| Crystal | Symmetry | System | Functional | Remark | Result |
|---|---|---|---|---|---|
| BaSiP2O8 | C2/m, no. 12 | ε_biax = -2.4% in the (001) plane, all other strains zero | PBEsol | doubtful | orientationally averaged effective hole mass (harmonic average) 1.703 m₀ |
| Pb2Hf2ZrO8 | C2/m, no. 12 | - | PBEsol | - | orientationally averaged effective hole mass (harmonic average) 0.753 m₀ |
| SrHfS3 | Cmcm, no. 63 | - | PBEsol | - | orientationally averaged effective hole mass (harmonic average) 0.572 m₀ |
| MgSc2SiO6 | R-3, no. 148 | - | PBEsol | doubtful | orientationally averaged effective hole mass (harmonic average) 2.380 m₀ |
| Hf2CN4 | P-3m1, no. 164 | ε_biax = +1% in the (0001) plane | LDA | - | orientationally averaged effective hole mass (harmonic average) 1.315 m₀; E(ε) − E(0) 2.065 meV/atom; ⟨σ_∥⟩ (tension positive) 3.282 GPa |
| CaLa2O4 | Fd-3m, no. 227 | - | MS1 | - | orientationally averaged effective hole mass (harmonic average) 2.479 m₀ |
| Rb2GeClBr5 | I4mm | +2.4% biaxial strain in the (001) plane | PBEsol+D3 | doubtful | orientationally averaged effective hole mass (harmonic average) 1.369 m₀ |
| HfGa2F8 | C2/m, no. 12 | - | LDA | - | orientationally averaged effective hole mass (harmonic average) 1.526 m₀ |
| CsKNaSb | P-3m1, no. 164 | - | r²SCAN | - | orientationally averaged effective hole mass (harmonic average) 0.878 m₀; G_VRH 8.74 GPa; isotropic Young's modulus in the Voigt–Reuss–Hill (VRH) scheme 21.57 GPa; elastic stiffness constant C11 28.73 GPa; elastic stiffness constant C12 9.05 GPa |
| NaHSe | P2_1/m, no. 11 | [001]–[010] shear strain: +2.25% | TASK | doubtful | orientationally averaged effective hole mass (harmonic average) 0.938 m₀ |
| C6NH6Br3 | P2_1/m, no. 11 | ε_biax = -1% in the (001) plane | rev-vdW-DF2 | doubtful | orientationally averaged effective hole mass (harmonic average) 2.253 m₀ |
| HfTiMo2O10 | P-1 | +2.4% uniaxial strain along [001] | r²SCAN | doubtful | orientationally averaged effective hole mass (harmonic average) 6.961 m₀ |
| Ge4S3Te | Amm2, no. 38 | - | MVS | doubtful: the gap is so narrow that the bands may be inverted | orientationally averaged effective hole mass (harmonic average) 0.211 m₀ |
| Ba2SeH2 | I4/mmm, no. 139 | - | WC | doubtful | orientationally averaged effective hole mass (harmonic average) 1.947 m₀ |
| C2N2Se3 | Pnma | - | rVV10 | - | orientationally averaged effective hole mass (harmonic average) 1.142 m₀ |
| Cs2SrSnGeS4 | Cm | - | AM05 | - | orientationally averaged effective hole mass (harmonic average) 0.581 m₀ |